{"formula": "diffusion of the Si self-interstitial along the coincidence interface of Si-terminated NiSi2(111) with N-terminated TiN(111)", "case": "surface cell ratio 7:12, misorientation 10.9°, ε1 = -2.8% and ε2 = -2.8% in TiN", "xc": "DFT (r2SCAN)", "remark": "this method missed its lab check; an idealized interface; the defect's lowest form includes an antisite, and might come apart", "ΔE_seg (reference: same defect in bulk NiSi2, negative = segregation favored) [eV]": -4.10}